DFT results

compound & space group & case & lab value & theory & remark & result \\
\hline
Li4Ta7Nb5O32 & P1 & - & - & DFT-PBEsol & - & calculated VBM–CBM gap 3.4 eV \\
CuB2C8N8 & C2/m & 2D sheet, thickness of 2 layers & - & HSE06+D3 & - & magnetic moment per atom 0.1 μ_B/atom \\
Sr$_{3}$PbCu$_{2}$O$_{6}$ & C2 & - & - & DFT-r2SCAN & doubtful: the cell and its end members may not have kept one structure & E$_{mix}$ (ref. Sr$_{2}$CuO$_{3}$ and Pb$_{2}$CuO$_{3}$, both Immm) -21.95 meV atom⁻¹ \\
Zr$_{2}$TiGa$_{2}$ & C2/m & point defect Nb$_\text{Ti}$, 1 out of 7 & - & optB88-vdW & - & N(E) within ~0.4 eV of E$_{F}$ 0.950 states/eV per atom \\
zinc-blende cadmium(II) selenide & F$\bar{4}$3m & point defect Pb$_\text{Cd}$, 1 out of 16 & undoped CdSe (zincblende, F-43m): band gap 1.7 eV (300 K) & HSE03 & - & calculated max. energy gap near E$_{F}$ 1.111 eV; calculated HOMO-LUMO gap 1.111 eV \\
ordered Ga$_{0.5}$Al$_{1.5}$BP$_{3}$ & C2 & neutral point defect V$_\text{Al}$ (site 1 of 3), 36 atoms per supercell & - & DFT-r2SCAN & - & mean radial displacement of the defect's first coordination shell (positive outward) -0.207 Å; max. displacement of host atoms 0.409 Å \\
Y$_{8}$InSe$_{4}$ (101) & I4/m & 3.8 Å thick film & - & DFT-r2SCAN & - & surface formation energy 1.0 J m-2 \\
Mg2Sc2Pd & I4/mmm & neutral Sc-on-Pd antisite, 25-atom cell & - & DFT-r2SCAN & - & mean radial displacement of the defect's first coordination shell (positive outward) 0.167 Å; max. displacement of host atoms 0.230 Å \\
NbSe$_{2}$IBr & P$\bar{1}$ & two-dimensional crystal, number of layers: 1 & - & rVV10 & - & valence band maximum below the vacuum level 5.3 eV \\
Hf$_{3}$CuC & Cmcm & - & - & DFT-PBEsol & - & Debye temperature from elastic constants 337.4 K \\
RaZnPF & P4/nmm & point defect Ba$_\text{Ra}$, dopant: Ba, 12.5% & - & DFT-HSE06 & - & calculated max. energy gap near E$_{F}$ 1.126 eV; calculated HOMO-LUMO gap 1.126 eV \\
ordered Mg$_{0.75}$Zn$_{0.25}$O & C2/c & point defect In$_\text{Zn}$, 1 out of 4 & - & PBEsol+D3 & - & calculated max. energy gap near E$_{F}$ 2.640 eV; calculated HOMO-LUMO gap 0.000 eV \\